Computed values

| Compound | Symmetry | System | Method | Remark | Result |
|---|---|---|---|---|---|
| a 4-atom Fe cluster on bare CoSi2(111), ending in a Si-Co-Si trilayer | - | lowest flat-lying form | r2SCAN+rVV10 | its magnetic state differs between methods; the flat form isn't level | shortest Fe-Fe distance in the cluster 2.45 Å; shortest bond length to surface Si 2.30 Å; Σq_Bader over the cluster atoms 0.57 e; total Hirshfeld spin moment of the cluster 10.3 μ_B; metal–support adhesion energy of the whole cluster, with the free cluster held in its adsorbed shape (positive if bound) 14.80 eV |
| AlN | P63mc | ordered alloy with B on 1 of 8 Al sites, wurtzite structure, neutral Al7BN8 cell of symmetry P3m1, in shear on (10-10) along [-12-10], other stresses relaxed | r2SCAN | the structure may change to another form before the highest stress | bond distance r_B–N (bond with the largest elongation, shear strain 16.5%) 2.582 Å; bond distance r_B–N (bond with the largest elongation, shear strain 20%) 2.650 Å; bond distance r_B–N (bond with the largest elongation, shear strain 23.5%) 2.704 Å |
| amorphous TiSi2O6 | - | one NH3 molecule, at one cell's bottleneck, in a ring of 1 Ti, 5 Si and 6 O atoms, centred 1.66 Å from the nearest atom of the undisturbed glass, closest contact H to O 1.76 Å, at the transition state | r2SCAN+rVV10 | a learned potential made the glass; one of the path's saddles is unconfirmed, so the barrier may be too low; a lower path may be missing | ω_harm of the guest (highest mode, fixed host) 3560 cm^-1; guest harm. vib. freq. (2nd highest, glass fixed) 3500 cm^-1; 3rd highest harmonic frequency of the guest (host atoms fixed) 3400 cm^-1; ω_harm of the guest (4th highest mode, fixed host) 1650 cm^-1; ω_harm of the guest (5th highest mode, fixed host) 1620 cm^-1; ω_harm of the guest (6th highest mode, fixed host) 1220 cm^-1 |
| 4H-SiC | P63mc, #186 | H-Sc pair (H_i–Sc_Si), on the quasi-cubic site of Si, net spin 1 μB at charge -1 and 0 μB at charge -2, in a metastable form at charge -1 | DD-r2SCAN | one charge is never the lowest (negative U); such values missed their lab check | luminescence band width at 0 K for capture of an electron by the defect with charge -1 0.54 eV; emission FWHM at 0 K for hole capture in charge state -2 0.33 eV |
| quartz (SiO2) | P3221, #154 | S-S pair (SO–SO), in its lowest form at each charge | HSE06 | depends on the cell's size; not checked against measurements | ΔEf (q = +2, EF = E_VBM) at a hydrostatic volume change ΔV/V0 = -1.5% 43 meV; ΔEf (q = +2, EF = E_VBM) at a hydrostatic volume change ΔV/V0 = +1.5% -26 meV; formation enthalpy change of the defect in charge state +2 with -2% equibiaxial strain in the (001) plane, Fermi energy at the valence-band edge 207 meV; formation enthalpy change of the defect in charge state +2 with +2% equibiaxial strain in the (001) plane, Fermi energy at the valence-band edge -108 meV; change in defect formation energy at -1% strain under uniaxial stress along [100] for charge state +2, most favorable orientation, Fermi level at the VBM 46 meV; change in defect formation energy at +1% strain under uniaxial stress along [100] for charge state +2, most favorable orientation, Fermi level at the VBM -14 meV |
| amorphous mixed oxide of indium, gallium and zinc in the atomic proportions 4:2:3 | - | O atom (bonded to 3 In; 2.94 Å from the defect) at an O vacancy with one H 3.4 Å away (charge -1; as H on metal; the missing O was bonded to 1 In, 1 Ga and 2 Zn; the metals nearest to the vacant site are In at 1.4 Å, In at 2.1 Å, In at 2.1 Å, Zn at 3.0 Å and Ga at 3.4 Å) | HSE06 on r2SCAN geometries | such values missed their lab check; a learned potential made the glass; metals trap two of the electrons, and in HSE06 such forms are almost never as stable as charge +1 | ¹⁷O NMR quadrupolar coupling parameter C_Q 4.80 MHz |
| β-Si3N4 | P63/m | Al on Si's site next to a vacancy of N, on the N site with 3 Si neighbours at a mean 1.73 Å, net spin 0 μB at charge 0 and 1 μB at charge -1 | HSE06 | such barriers missed their lab check, and real ones can be far lower | electron capture barrier from Marcus theory (initial charge state 0) 0.27 eV; hole capture barrier Eb (classical, CCD, initial charge state q = -1) 2.20 eV; activation barrier for capture of a hole at charge -1, Marcus model 1.38 eV |
| a-Ga-Zn-O (cation ratio Ga:Zn = 2:1) | - | O atom (bonded to 1 Ga and 2 Zn; 2.25 Å from the defect) at an O vacancy (charge +2; the missing O was bonded to 2 Ga and 2 Zn; nearest metals Ga at 2.1 Å, Zn at 2.2 Å, Ga at 2.4 Å, Ga at 3.5 Å and Zn at 3.5 Å) | r2SCAN | not checked against measurements; a learned potential made the glass; includes a lasting rearrangement of the glass; without the cell's charged background, about 0.2 eV higher per unit of positive charge; with the core hole its sign may differ | O 1s BE shift (initial state only) vs. mean O BE of the defect-free film 0.29 eV; initial-state O 1s core-level shift (CLS) from the same atom's binding energy in the pristine structure 0.99 eV |